PBEsol+DMFT predicts that Fe2 Mn1 Ni5 [I4/mmm] (-3% biaxial strain in the (001) plane, other dimensions held) has a maximum PM-phase persistent d-shell moment of 3.144 Bohr magnetons and a maximum short-time (τ = 0) d-shell moment of 3.392 Bohr magnetons.
r2SCAN meta-GGA predicts that Fe2 Si1 [P-62m] (at 1.5 GPa) has a calculated band gap E_g of 0.00 eV.
HSE03 predicts that Cl4 H1 Li5 [I4/mmm] (+2% uniaxial strain along [110], other dimensions held) has a calculated E_g^dir of 5.575 eV.
r2SCAN meta-GGA predicts that Ni7 Ru3 [C2/m] has a mean density of states in a window of roughly ±0.2 eV centred on E_F of 0.866 states/eV per atom, a spin polarization around the Fermi energy of -18.41 % and a largest atomic spin magnetic moment of 1.779 Bohr magnetons.
PBEsol+SOC predicts that Co1 Pd1 [Pmma] has a calculated band gap E_g of 0.00 eV. As measured, Pd0.5Co0.5 (alloy) has a band gap of 0 eV (metallic, no gap).
r2SCAN meta-GGA predicts that K2 Se1 Sn1 Te1 [P2_1/m] (+2.25% uniaxial strain along [010], other dimensions held) has an E_strain of 2.172 meV/atom and a uniaxial stress (tension positive) of 0.800 GPa.
r2SCAN meta-GGA gives Eu1 Mg1 Sb1 [I4/mmm] an E_form of -0.92 eV per atom.
HSE12s+SOC predicts that In1 Ni5 P1 [P4/mmm] has a calculated band gap E_g of 0.00 eV.
MACE-MPA-0 (machine-learned potential) predicts that Au1 Co4 Ta1 [F-43m] has a longitudinal sound velocity v_l (polycrystalline) of 5.102 km/s, a polycrystalline shear wave velocity of 2.527 km/s and a θ_D from the mean sound velocity of 361.6 K.
DFT (PBEsol) gives Hf5 N8 Sc2 Zr1 [I4/mmm] (at 4 GPa) a cell volume per atom of 11.2 Å^3/atom.
DFT (PBEsol) gives Ag3 F7 Ru1 [Cm] a largest atomic spin magnetic moment of 1.193 Bohr magnetons.
DFT-LDA gives S1 Sr1 [Pm-3m] (at 1.5 GPa) a directionally averaged hole effective mass (harmonic mean) of 0.405 m_0.
DFT (PBEsol) predicts that Cl6 In2 Mg1 Pb1 [R-3] has a cell volume per atom of 28.0 Å^3/atom.
rVV10 predicts that C14H24N2NiO15P4 [C2/c] (-1% biaxial strain in the (001) plane) has a largest atomic spin magnetic moment of 1.593 Bohr magnetons.
r2SCAN+D3(BJ) gives S8 Ta5 [C2/m] (at 1.5 GPa) a cell length a of 25.14 angstrom, a unit cell dimension b of 3.241 angstrom, a c lattice constant of 5.722 angstrom, a density of 8.465 g/cm^3, a mean distance to the closest neighbouring atom of 2.442 angstrom and a smallest first-neighbour distance of sulfur of 2.416 angstrom.
DFT-LDA predicts that In2Te3 [I41md] has a directionally averaged hole effective mass (harmonic mean) of 0.290 m_0. Measurements on In2Te3 (F-43m) find a hole mass of 1.23 m_e (300 K).